DFT results

- Si-substituted Hf0.5Zr0.5O2 in the antipolar orthorhombic Pbca structure (6.25% of cation sites) with uncompensated vacancies on 1.56% of the O sublattice, stress-free, one quasi-random Hf15Zr15Si2O63 cell: r2SCAN+rVV10 effective number of nearest neighbors of Si 4.6, average length of bonds to Si 1.760 Å, effective number of nearest neighbors of Hf 6.8, average length of bonds to Hf 2.131 Å, effective number of nearest neighbors of Zr 6.5, average length of bonds to Zr 2.139 Å